At the r2SCAN on r2SCAN+rVV10 geometries level, a surface In atom (bonded to 5 O, and to N of the adsorbate; 1.0 Å below the adsorbate-free surface's top heavy atom; one of 2 alike) beside intact adsorbed Hf(NMe2)4 on pristine bixbyite-type In2O3(111) (surface concentration Γ = 0.56 nm⁻²) shows a Bader charge of In (ground state) of 1.89 e and a Bader charge of In (with the core hole, counting its charge) of 2.30 e.